First-principles data

compound; symmetry; system; functional; remark; result; experiment
FeB; Cmcm, orthorhombic; +1.2% biaxial strain in the (001) plane; r2SCAN meta-GGA; -; calculated band gap 0.0 eV; unstrained FeB (Pnma): band gap 0 eV (a metal, no gap)
SnTl₂ZnSb₄; I4̄2m, tetragonal; -; MACE-MPA-0 (machine-learned potential); -; bulk modulus 41 GPa; -
wolframite-type MoNiO₄; -; +1.2% uniaxial strain along [100]; HSE06 hybrid DFT; not the ground state; volume 11 Å³/atom; -
V₂ZrS₄Se₂; P3̄m1, trigonal; -; rVV10+SOC; -; "density of states within about 0.2 eV of the Fermi level 0.433 states/eV per atom; largest spin moment on one atom 1.152 μB; largest orbital moment on one atom, in size 0.014 μB"; -
TlLi₂Cl₃; Immm, orthorhombic; -; GGA-PBEsol; -; static dielectric constant 19; -
In₂Pd; Fm3̄m, cubic; -; LDA (VWN); -; "density of states within about 0.2 eV of the Fermi level 0.385 states/eV per atom; mean Fermi velocity 11.33 10⁵ m/s"; -
Ta₃Si₂; P4/mbm, tetragonal; -; PET-OMat-S (machine-learned potential); -; formation energy -0.6 eV/atom; -
PdNb₂Ti₃; P4/mmm, tetragonal; -; r2SCAN meta-GGA; -; formation energy -0.2 eV/atom; -
Na2CdSTe; P3m1; +1.12% shear strain between [1-100] and [0001]; r2SCAN meta-GGA; -; lowest optical phonon at the zone centre (negative if imaginary) 75.65 cm⁻¹; -
SnInCu₁₀; C2/m, monoclinic; -0.8% biaxial strain in the (010) plane; PET-MAD-S 1.6 (machine-learned potential); -; volume 13 Å³/atom; -
TaNb5N6; R32; -; SevenNet-l3i5 (machine-learned potential); without LO-TO splitting; highest zone-center phonon 663 cm-1; -
WK₂RbS₄; I4̄2m, tetragonal; -; r2SCAN meta-GGA; doubtful: the cell and its end members may not have kept one structure; energy of mixing from K3WS4 and Rb3WS4 in the I-43m structure 0.626 meV/atom; -
AlGa₂Te₃; C2/m, monoclinic; -; HSE06+D3(BJ); -; calculated band gap 1.9 eV; -
Pb2GeSn; P3m1; -; HSE03; -; volume 35 Å³/atom; -
HgMgSe2; Pmc21; +2.4% biaxial strain in the (001) plane; PET-OMAD-S+D3(BJ) (machine-learned potential); -; "energy relative to the unstrained cell 6.848 meV/atom; mean in-plane stress, positive in tension 1.716 GPa"; -
Ni₂Sc₄In₃Mg; Amm2, orthorhombic; -; r²SCAN+rVV10; -; volume 20 Å³/atom; -
ordered PdIn₀.₅Al₀.₅; P6₃/mmc, hexagonal; -; GGA-PBEsol; -; formation energy -0.7 eV/atom; -
PtTiSi; F4̄3m, cubic; +2% biaxial strain in the (110) plane; PET-MAD-S 1.6 (machine-learned potential); -; volume 17 Å³/atom; -
Sb4O2S2TeSe; Cm; -; TM; -; calculated smallest direct gap 0.761 eV; -
Ga4NAs2Bi; I-42m; -; GGA-PBEsol; -; lowest optical phonon at the zone centre (negative if imaginary) 62.16 cm⁻¹; -
WMnB₄; Immm, orthorhombic; -; DFT-LDA; -; "density of states within about 0.2 eV of the Fermi level 0.527 states/eV per atom; spin polarisation near the Fermi level 10.03 %; largest spin moment on one atom 1.872 μB"; -
NbZrHfTe₆; P3m1, trigonal; +0.8% biaxial strain in the (0001) plane; r²SCAN+rVV10; -; strain normal to the (0001) plane -0.502 %; -
ordered Hf₀.₅Ti₀.₅N; Pmma, orthorhombic; -; PBEsol+DMFT; -; "largest lasting moment of a d shell in the paramagnet 0.088 μB; largest instantaneous moment of a d shell 1.444 μB; mass enhancement of the quasiparticles 1.138"; -
MgGa2SiAs4; I-42m; -; DD-r²SCANH; -; calculated smallest direct gap 1.631 eV; -
AgLaSrSSe₂; Cmcm, orthorhombic; -; r2SCAN meta-GGA; -; lowest optical phonon at the zone centre (negative if imaginary) 49.01 cm⁻¹; -
LaSr₂Ba; P4/mmm, tetragonal; -; HSE06 hybrid DFT; -; calculated band gap 0.0 eV; -
Zn₄Cd₂MgO₇; Cm, monoclinic; -; AM05; -; calculated band gap 0.6 eV; -
CrMo₃; Immm, orthorhombic; +1% biaxial strain in the (001) plane; rMS-RPBEl; -; "density of states within about 0.2 eV of the Fermi level 0.642 states/eV per atom; mean Fermi velocity 6.214 10⁵ m/s"; -
Al₂MgSeS₂Te; P1, triclinic; -; SOGGA11-X; -; calculated smallest direct gap 5.079 eV; -
SnSc₄O₂Se; P6̄m2, hexagonal; -; GGA-PBEsol; -; "lowest optical phonon at the zone centre (negative if imaginary) 76.22 cm⁻¹; resistivity from phonons at 300 K (in the basal plane) 22.04 μΩ cm; resistivity from phonons at 300 K (along c) 119.1 μΩ cm; electron-phonon coupling constant λ 0.368; electrons' mean free path at 300 K 6.450 nm"; -
ZrCo5; F-43m; -; EAM (force field); -; "longitudinal speed of sound in a polycrystal 5.606 km/s; transverse speed of sound in a polycrystal 2.750 km/s; elastic Debye temperature 395.3 K"; -
Lu2NiZn; Amm2; -; HISS; -; volume 21 Å³/atom; -